Computed values

formula, symmetry, theory, result
WLi6KO6, R-3m, r2SCAN+U, shortest Li–O distance 1.92 Å; shortest W–O distance 2.01 Å; shortest K–Li distance 2.94 Å
TaSnS2, P-6m2, r2SCAN, shortest Ta–S distance 2.47 Å; shortest Sn–S distance 2.83 Å
CrZrSe4, P2/m, r2SCAN+rVV10, shortest Cr–Se distance 2.53 Å; shortest Zr–Se distance 2.65 Å
Al2Ag2Mg, C2/m, r2SCAN, shortest Ag–Al distance 2.66 Å; shortest Mg–Ag distance 3.01 Å
Cu2MnAs2O8, P-1, r2SCAN+U, shortest As–O distance 1.68 Å; shortest Cu–O distance 1.90 Å; shortest Mn–O distance 2.12 Å
CrGeOS, R3m, r2SCAN+rVV10, shortest Ge–O distance 1.86 Å; shortest Cr–O distance 2.12 Å; shortest Cr–S distance 2.29 Å
IrMo5Nb6, Immm, r2SCAN, shortest Nb–Mo distance 2.77 Å; shortest Nb–Ir distance 2.79 Å
Y2Te3, C2/c, r2SCAN+rVV10, shortest Y–Te distance 3.05 Å
Zn2Pd2Ba3, Immm, r2SCAN, shortest Pd–Zn distance 2.60 Å; shortest Ba–Zn distance 3.34 Å
GaInCu2Ni2Ti2, P-4m2, r2SCAN, shortest Cu–Ga distance 2.54 Å; shortest Ti–Cu distance 2.54 Å; shortest Ti–Ni distance 2.54 Å; shortest Ni–In distance 2.67 Å
AuAg2La6, P-3m1, r2SCAN, shortest La–Ag distance 3.09 Å; shortest La–Au distance 3.21 Å
C14H17NO, P-1, r2SCAN+rVV10, shortest H–O distance 0.99 Å; shortest C–H distance 1.08 Å; shortest C–N distance 1.29 Å; first-neighbor distance r(C–C) 1.35 Å
Ag5Pt, P-62m, r2SCAN, first-neighbor distance r(Ag–Ag) 2.82 Å; shortest Pt–Ag distance 2.87 Å
KP15, P-1, r2SCAN+rVV10, first-neighbor distance r(P–P) 2.14 Å; shortest K–P distance 3.30 Å
Pt2Pd3Ni2, C2/m, r2SCAN, shortest Ni–Pt distance 2.59 Å; shortest Ni–Pd distance 2.65 Å
Na4PaNp3N8, R-3m, r2SCAN, shortest Np–N distance 2.26 Å; shortest Pa–N distance 2.30 Å; shortest Na–N distance 2.68 Å
Bi3Rh2Ca3, Cmcm, r2SCAN+rVV10, shortest Rh–Bi distance 2.68 Å; shortest Ca–Rh distance 3.20 Å; shortest Ca–Bi distance 3.25 Å
Pd14NiV, P4/mmm, r2SCAN, first-neighbor distance r(Pd–Pd) 2.69 Å; shortest V–Pd distance 2.69 Å; shortest Ni–Pd distance 2.70 Å
C4S6, P21/c, r2SCAN+rVV10, first-neighbor distance r(C–C) 1.37 Å; shortest C–S distance 1.65 Å
Pt2CoLa8, C2/m, r2SCAN, shortest La–Co distance 2.65 Å; shortest La–Pt distance 2.98 Å
PdIr2Y5, I4/mcm, r2SCAN, shortest Y–Ir distance 2.84 Å; shortest Y–Pd distance 3.20 Å
GaPdNb6, Pm-3, r2SCAN, first-neighbor distance r(Nb–Nb) 2.56 Å; shortest Nb–Pd distance 2.88 Å; shortest Nb–Ga distance 2.89 Å
NiCuBiO4, Imma, r2SCAN+U, shortest Cu–O distance 2.02 Å; shortest Ni–O distance 2.10 Å; shortest Bi–O distance 2.13 Å
NaPt2Se3, P-3m1, r2SCAN, shortest Pt–Se distance 2.46 Å; shortest Na–Pt distance 3.03 Å